formula  space group  case  method  remark  result
tetragonal Ag₂SiSn  P4/mmm  in the Ag₂GaSn lattice  r2SCAN  -  mean NN distance 3.003 Å; average of the 12 shortest interatomic distances from the Si site 3.016 Å
rhombohedral magnesium cadmium zinc selenide MgCdZn₃Se₅  R3m  in the MgCdZn₃S₅ lattice  r2SCAN  -  mean NN distance 2.379 Å; average of the 4 shortest interatomic distances from the Se site 2.403 Å
rhombohedral Pb₃STe₃Zn  R3m  in the Hg₃ZnSTe₃ lattice  r2SCAN  -  mean NN distance 2.524 Å; average of the 4 shortest interatomic distances from the Pb site 2.880 Å
stannite Cu2HgSiTe4  I-42m  +3% biaxial strain in the (110) plane, other dimensions held  r2SCAN  -  mean NN distance 2.637 Å; shortest Hg–neighbor distance in the first coordination shell 2.889 Å; maximum first-shell Hg–neighbour separation r_max 2.924 Å
cubic rubidium calcium zinc fluoride Rb₂CaZnF₆  Fm3̄m  in the Rb₂CaCdF₆ lattice  r2SCAN  -  mean NN distance 2.335 Å; average of the 6 shortest interatomic distances from the Zn site 2.109 Å
WRuIrRh  Pmmm  on the lattice of WRuIrCo  r2SCAN  -  mean NN distance 2.639 Å; average of the 12 shortest interatomic distances from the Rh site 2.663 Å
trigonal hafnium zirconium oxide HfZrO  P3m1  shear strain of +3.6% between the [0001] and [11̄00] directions  r2SCAN  -  mean NN distance 2.290 Å; shortest Zr–neighbor distance in the first coordination shell 2.317 Å; maximum first-shell Zr–neighbour separation r_max 2.371 Å
trigonal Li-Ce-Bi compound Li₃CeBi₂  P3̄m1  (101̄0) in-plane biaxial strain of +1.5%, no out-of-plane cell relaxation  PBEsol  -  mean NN distance 2.893 Å; shortest Ce–neighbor distance in the first coordination shell 3.273 Å; maximum first-shell Ce–neighbour separation r_max 3.785 Å
chalcopyrite BCuSe₂  I4̄2d  under uniaxial strain of -4.5% in the [001] direction, other dimensions fixed  r2SCAN  -  mean NN distance 2.132 Å; shortest Cu–neighbor distance in the first coordination shell 2.356 Å; maximum first-shell Cu–neighbour separation r_max 2.356 Å
Ba2CN2Br2  C2/m  -1.5% biaxial strain in the (001) plane, other dimensions held  r2SCAN  -  mean NN distance 2.243 Å; shortest Br–neighbor distance in the first coordination shell 3.225 Å; maximum first-shell Br–neighbour separation r_max 3.990 Å
hexagonal Zr-Cu-Ga-Al compound Zr₂Cu₂GaAl  P6̄m2  in the Zr₂Pt₂GaAl lattice  r2SCAN  -  mean NN distance 2.711 Å; average of the 11 shortest interatomic distances from the Cu site 2.872 Å
orthorhombic Cs₃FH₂  Immm  (001) in-plane biaxial strain of +1.5%, no out-of-plane cell relaxation  r2SCAN  -  mean NN distance 3.095 Å; shortest Cs–neighbor distance in the first coordination shell 3.043 Å; maximum first-shell Cs–neighbour separation r_max 3.226 Å
monoclinic GeIn₂N₄Zn  Pm  in the In₂ZnSnN₄ lattice  r2SCAN  -  mean NN distance 1.997 Å; average of the 4 shortest interatomic distances from the Ge site 1.966 Å
monoclinic Hg₃S₂Te  C2  in the Cd₃TeS₂ lattice  r2SCAN  -  mean NN distance 2.473 Å; average Hg-site bond length (first coordination sphere) 2.759 Å
orthorhombic barium cadmium oxide Ba₃CdO₄  Cmmm  -  r2SCAN  doubtful: two programs disagree under PBEsol  mean NN distance 2.463 Å
trigonal MoS₅Se₃W₃  P3m1  under uniaxial strain of +1.6% in the [112̄0] direction, other dimensions fixed  r2SCAN+D3(BJ)  -  mean NN distance 2.435 Å; shortest Mo–neighbor distance in the first coordination shell 2.410 Å; maximum first-shell Mo–neighbour separation r_max 2.423 Å
cubic Ti-V-W compound TiV₄W  F4̄3m  (001) in-plane biaxial strain of +2%, no out-of-plane cell relaxation  r2SCAN  -  mean NN distance 2.632 Å; shortest Ti–neighbor distance in the first coordination shell 2.934 Å; maximum first-shell Ti–neighbour separation r_max 3.071 Å
h-BN  -  under uniaxial strain of +1% in the [112̄0] direction, other dimensions fixed  r2SCAN+rVV10  -  mean NN distance 1.448 Å; shortest N–neighbor distance in the first coordination shell 1.448 Å; maximum first-shell N–neighbour separation r_max 1.454 Å
MoTi2Al  Fm-3m  on the lattice of MoMn2Al  r2SCAN  -  mean NN distance 2.659 Å; average of the 8 shortest interatomic distances from the Ti site 2.659 Å
monoclinic Al₂SSeTe  Cm  in the Ga₂SSeTe lattice  r2SCAN  -  mean NN distance 2.366 Å; average of the 4 shortest interatomic distances from the Al site 2.442 Å
rhombohedral Ni-Ru compound Ni₂Ru₃  R3̄m  in the Ni₂Cu₃ lattice  r2SCAN  -  mean NN distance 2.479 Å; average of the 12 shortest interatomic distances from the Ru site 2.499 Å
trigonal Ag₂BaMgO₈V₂  P3̄  under uniaxial strain of +2.25% in the [11̄00] direction, other dimensions fixed  HSE06  -  mean NN distance 1.909 Å; shortest V–neighbor distance in the first coordination shell 1.662 Å; maximum first-shell V–neighbour separation r_max 1.725 Å
orthorhombic At₄CdZn  P222₁  shear strain of +3.6% between the [010] and [001] directions  HSE06  -  mean NN distance 2.788 Å; shortest Cd–neighbor distance in the first coordination shell 2.896 Å; maximum first-shell Cd–neighbour separation r_max 2.908 Å
hexagonal lithium strontium silver arsenide LiSr₂AgAs₂  P6̄m2  in the LiSr₂AgP₂ lattice  r2SCAN  -  mean NN distance 2.773 Å; average of the 3 shortest interatomic distances from the As site 2.535 Å